Simulation summary

zero-bias (short-circuit) FE-ZrO2(001) (Pca2_1) capacitor with two LaO-terminated LaNiO3(001) contacts, 8-cation-plane film, cubic perovskite LaNiO3 lattice-matched to the film, atomically abrupt single-domain model, cubic fluorite (Fm-3m) reference for P by LDA on r²SCAN+rVV10 geometries (remark: not checked against measurements; the electrode is strained by up to 5.7%; an electrode reconstructed) => out-of-plane electric field E_film (negative if opposed to the polarization P) -2.0 MV/cm
the reaction AlH2* → AlH* + H* on Al/Ru-terminated RuAl(110) by harmonic transition-state theory on r²SCAN+rVV10//rev-vdW-DF2 (remark: the same calculation in rev-vdW-DF2 missed its lab check on barriers; the slab's lower magnetic state isn't used) => 200 °C forward rate constant, log10(k/s⁻¹) 12.8, 300 °C forward rate constant, log10(k/s⁻¹) 12.9, 400 °C forward rate constant, log10(k/s⁻¹) 13.0, log10 of the reverse reaction rate per site in s⁻¹ at unit coverages and 300 °C 11.4
bilayer of GaSe-type GaInS2 (S-In-Ga-S from the bottom) on PtSe2 sliding from AbC AbbA to AbC BccB stacking, site letters run upward, cations lowercase and anions uppercase, layers constrained to equal in-plane lattice constants by rev-vdW-DF2 (remark: not checked against measurements; sensitive to the choice of valence shells) => interlayer binding energy (in AbC AbbA stacking) 17.74 meV/Å², activation energy for interlayer sliding from AbC AbbA stacking 20.42 meV per unit cell, interlayer sliding barrier per unit area leaving AbC AbbA stacking 1.701 meV/Å^2, sliding energy barrier per cell from AbC BccB stacking 14.18 meV per unit cell, peak interlayer shear stress (out of AbC AbbA stacking) 409 MPa
Si3≡Si• dangling bond near the HfO2/Si(001) interface, 0.7 Å into the Si from interface 2, the lower (001) face of Si against HfO2, total charge 0, reaction: Si-H + NH3 → Si-NH2 + H2 by RPBE + transition-state theory with a kT/h prefactor (remark: one path at one site in one model; an end point may not be fully relaxed; more than one step, with one saddle converged; the products have a lower arrangement; not checked against measurements) => common logarithm of the zero-point-corrected back-reaction rate in s⁻¹ at 125 °C -1.4, common logarithm of the zero-point-corrected back-reaction rate in s⁻¹ at 400 °C 4.7
sapphire (alumina), substitutional Ca impurity at the Al site, charge +2, spin 3/2, about C3 symmetry, nucleus: O with 4 Al at 1.88 to 2.13 Å and 1 O at 2.14 Å, with the most spin, mean of 3 alike by r²SCAN on HSE06 geometries (remark: the ground state is unsure) => ¹⁷O quadrupole coupling constant -7.09 MHz, integrated spin magnetization in the atom's Voronoi volume 0.422 electrons
amorphous Ga-Zn oxide (Ga:Zn = 2:1), O atom (bonded to 2 Ga and 1 Zn at 1.81 to 1.97 Å), defect-free, quenched sample 5 by DFT-r2SCAN (remark: such values missed their lab check; a learned potential made the glass) => ¹⁷O quadrupole coupling C_Q (eQV_zz/h) 5.46 MHz, quadrupolar asymmetry 0.22
amorphous ternary oxide containing indium and gallium in a mole ratio of 1 to 1, Ga atom (neighbours O at 1.81, 1.86 and 1.91 Å; H at 1.54 Å; nearest metal Ga at 2.95 Å; 1.54 Å from the defect) at an O vacancy with one H 3.2 Å away (charge -1; as H on metal; the missing O was bonded to 1 In and 2 Ga; the metals nearest to the vacant site are In at 1.7 Å, Ga at 1.7 Å, Ga at 2.2 Å, Ga at 2.6 Å and Ga at 3.5 Å) by HSE06 ΔSCF on r²SCAN geometries (remark: not checked against measurements; a learned potential made the glass; metals trap two of the electrons, and in HSE06 such forms are almost never as stable as charge +1; includes a lasting rearrangement of the glass; without the cell's charged background, about 0.2 eV higher per unit of positive charge) => Ga 2p core-level shift (CLS) from the mean Ga binding energy in the pristine film -0.44 eV
shorted Hf0.5Zr0.5O2-based FeCAP (Pca21 phase, (111) orientation) with Pt(111) electrodes, 6 cation planes thick, ordered alloy, fcc Pt strained to fit the film, abrupt single-domain model, polarization counted from cubic fluorite, polarized from bottom to top, with one O vacancy just above cation plane 4 from the bottom (by its place in the cubic fluorite), on a site that is fourfold in the bulk, one per 45 Å², neutral cell, planes counted from the interface that the polarization points away from by r²SCAN+rVV10 (remark: not checked against measurements; an electrode reconstructed) => layer-resolved density of states at EF for cation layer 1 0.035 per eV per cation, layer-resolved density of states at EF for cation layer 2 0.0023 per eV per cation, layer-resolved density of states at EF for cation layer 3 0.00023 per eV per cation, layer-resolved density of states at EF for cation layer 4 0.00059 per eV per cation, layer-resolved density of states at EF for cation layer 5 0.0038 per eV per cation, layer-resolved density of states at EF for cation layer 6 0.057 per eV per cation
amorphous Si3N4 with 4.3 NH2 and 4.3 NH per nm², etch step (*N)2SiF2 + HF(g) → (*N)SiF3 + *NH (HF breaking the Si-N back bond, with a neighbouring group of the surface as the proton's relay; once the site has reacted with 1 HF), at the Si that starts bonded to F at 1.59, F at 1.60, N at 1.72 and N at 1.73 Å, whose 1.73 Å bond breaks, 1.16 nm² cell by transition-state theory on rev-vdW-DF2//r²SCAN+rVV10 (remark: r2SCAN+rVV10 missed its lab check on barriers; its edge-sharing tetrahedra may be unusually reactive; one patch of a glass that a learned potential made; one site of one small amorphous model; the surface is metastable, as it has a lower form) => log10 of the reaction rate per free site in s⁻¹ from the gas phase at 1 Torr and 250 °C -0.2, log10 of the reaction rate per free site in s⁻¹ from the gas phase at 1 Torr and 600 °C 1.3, log10(k/s⁻¹) for barrier crossing from the adsorbed state at 25 °C -5.1, log10(k/s⁻¹) for barrier crossing from the adsorbed state at 250 °C 2.9, log10(k/s⁻¹) for barrier crossing from the adsorbed state at 600 °C 7.1
Zn-doped tetragonal (P42/nmc) ZrO2 with Zn on 3.12% of cation sites and compensating vacancies on 1.56% of O sites, coherent with the (111) plane of the polar phase at +2% biaxial strain, in its own most stable orientation, one SQS supercell (Zr31ZnO63) by HSE06 on r²SCAN+rVV10 geometries (remark: not checked against measurements; the tetragonal cell is distorted, and is tetragonal only on average) => HOMO offset relative to the polar Pca2_1 film, with levels aligned at the anions -0.09 eV, conduction band minimum relative to that of the polar Pca21 film (aligned at the anions) 0.30 eV
amorphous In-Zn oxide (In:Zn = 1:3), O atom (neighbours Zn at 1.86 Å (which has 3 O), Zn at 1.95 Å (4 O), Zn at 2.02 Å (4 O), Zn at 2.12 Å (5 O); 2.69 Å from the defect) at an O vacancy (charge +2; the missing O was bonded to 1 In and 3 Zn; nearest metals Zn at 2.2 Å, Zn at 2.4 Å, Zn at 2.4 Å, In at 2.6 Å and Zn at 3.1 Å), 1 eV broadening, energy scale calibrated to ZnO's measured peak by r²SCAN with a full core hole (remark: such values missed their lab check; a learned potential made the glass) => rising-edge energy at 0.25 Mb in the O K-edge absorption spectrum 531.44 eV, O K-edge XAS centroid (528–548 eV) 539.15 eV, position of the 1st of 5 absorption peaks at the O K edge 534.3 eV, E_peak (O K-edge XAS, 2nd of 5 peaks) 537.8 eV, hν at O K-edge XAS peak 3 of 5 540.7 eV, position of the 4th of 5 absorption peaks at the O K edge 543.2 eV
polar orthorhombic hafnium oxide (Pca21, orthorhombic), substitutional N impurity at the O site complexed with H at an interstitial site, charge +1, spin 1/2, on the O site with 3 Hf at a mean 2.10 Å, about C1 symmetry, nucleus: Hf with 6 O at 2.02 to 2.21 Å and 1 N at 2.49 Å, 2.49 Å from the atom with the most spin by DD-PBE0 on HSE06 geometries (remark: this charge is never the stable one; the electron may be partly the host's own) => integrated spin magnetization in the atom's Voronoi volume 0.024 electrons
gallium vacancy near the heterointerface of pseudomorphic Al0.25Ga0.75N grown on GaN(0001), Al0.25Ga0.75N side, 1.6 Å from interface 1, adjacent GaN (0001) with Ga polarity, 4 N bonded site by HISS (remark: one site in one model; a broken-symmetry spin state; the same calculation in HSE06 missed its lab check) => effective correlation energy U_eff at charge state 0 0.24 eV
Cu transport along the Σ7 symmetric tilt grain boundary of fcc Rh (boundary plane (321), tilt axis [-111]) by DFT-r2SCAN (remark: this method missed its lab check) => energy of substitutional Cu above the most favourable Cu configuration there 0.00 eV, energy of the Cu–vacancy pair on the Rh lattice sites above the Cu ground-state configuration there 1.01 eV, interstitial or interstitialcy Cu defect energy, with the most stable Cu state there as zero 0.86 eV
beta-Ga2O3 (C2/m), Se on O's site, on the O site with 3 Ga neighbours at a mean 1.91 Å, net spin 0 μB at charge +4 and 1 μB at charge +3, in a metastable form at charge +4 by DFT-r2SCAN (remark: it has rearranged away from the named sites; one charge is never the lowest (negative U); an unsure charge correction; the host also self-traps holes; such energies were too low in their lab check) => vertical absorption energy for exciting a valence band electron to the defect at charge +4 2.49 eV
monolayer α-In2Se3-type In2Se2Te whose planes run Se, In, Te, In, Se from the bottom, centred-middle-anion AbCaB structure with octahedral metals, clamped to the polar lattice by DFT-PBEsol (remark: not checked against measurements; rough, as the gap is nearly or fully closed; the gap closes away from the polar form, so it's sensitive to the k-mesh) => ΔE_tot w.r.t. the polar polymorph -42.71 meV per 5-atom cell
V_Si near the interface of HfO2-capped SiO2 on Si(110), 0.6 Å into the Si from interface 4, the lower (110) face of Si against SiO2, at a site bonded to 1 O + 3 Si by DFT-HSE06 (remark: one site in one model; a metastable level; includes a wider rearrangement of the stack; not converged with the cell's size; this method missed its lab check) => E − Ev of Si for the vertical +2 → +1 transition 0.75 eV, lattice relaxation energy following the vertical +2 → +1 transition 0.43 eV, E − Ev of Si for the vertical +1 → +2 transition -0.10 eV, lattice relaxation energy following the vertical +1 → +2 transition 0.42 eV, 1D configuration coordinate offset ΔQ, charge states +2/+1 2.9 amu^½ Å
gas-phase oxygen transfer TaHCp2 + N2O → TaH(O)Cp2 + N2 by ωB97X-D3(BJ) => Hirshfeld partial charge on the Ta atom of the first reactant 0.24 e, length of the nitrogen–oxygen bond that reacts in the second reactant 1.18 Å, Mayer bond order (MBO) of the reactive N–O bond in the second reactant 1.74, q_Hirshfeld(N) at the reaction site in reactant 2 0.22 e
a-In-Si-O (In:Si = 5:1) containing an H_i defect, Fermi energy at EC, chemical potential set by ½H2 by DFT-r2SCAN (remark: a learned potential made the glass; not checked against measurements; some of its traps are shallow in r2SCAN, and may ionise in a larger cell) => standard deviation of the defect formation energy across sites (q = -1) 0.43 eV
first transition state for Si-N bond cleavage in the silicon nitride cluster model Si(OH)3-NH2 by H3PO4 in water, no further explicit waters, etchant at 1 mol/L, associative path; at this point: Si-O forms by ωB97M-V/SMD//B3LYP-D4 => Si-N Wiberg bond order (bond to the leaving group) 0.56, partial charge on the central Si from IAO population analysis 1.93 e, q_IAO(leaving N) -0.79 e, Wiberg bond order (WBO) of the forming silicon–oxygen bond 0.04
amorphous Al2O3 on β-Ga2O3(-201), O vacancy (charge 0; 1.0 Å into the amorphous Al2O3 from the interface; nearest its centre are Al at 1.4 Å, Al at 1.7 Å and Al at 1.9 Å) in a stack by PBEsol on HSE06 geometries (remark: atoms' shifts narrowly missed their lab check; one small model of the interface; the glass has partly ordered) => defect-induced initial-state Al 2p CLS of a single atom at 1.4 Å from the centre of the defect 0.06 eV, defect-induced initial-state Al 2p CLS of a single atom at 1.7 Å from the centre of the defect 0.14 eV, defect-induced initial-state Al 2p CLS of a single atom at 1.9 Å from the centre of the defect 0.34 eV, defect-induced chemical shift of the oxygen 1s binding energy (initial state, one atom, lower-valued of 2 environments at 2.5 Å from the defect centre) 0.04 eV, initial-state ΔBE(O 1s) due to the defect (single atom, higher ΔBE of 2 site types 2.5 Å from defect center) 0.33 eV, defect-induced chemical shift of the oxygen 1s binding energy (initial state, one atom, lower-valued of 2 environments at 2.6 Å from the defect centre) 0.10 eV
CH3CH2CH2* → CH3CHCH2* + H* on Al/Cu-terminated η2-CuAl(001) (axes b < c < a) by rev-vdW-DF2 (remark: this method missed its lab check) => Ea from the adsorbed reactant 1.13 eV
PtAl2 (Fm-3m), interstitial P, most stable site, P takes a site of Pt and pushes that atom out, P next to 8 Al, host Pt displaced off the lattice sites by DFT-r2SCAN => shortest P-Al interatomic distance 2.52 Å, off-center displacement of P from the vacancy at the nearest ideal Pt site 0.24 Å
monoclinic (P21/c) HfO2 with Sc on 6.25% of the cation sites and H on 3.12% of the anion sites, stress-free, one quasi-random Hf30Sc2O62H2 cell by HSE06 on r²SCAN+rVV10 geometries (remark: not checked against measurements) => calculated bandgap energy (counting any defect levels) 5.80 eV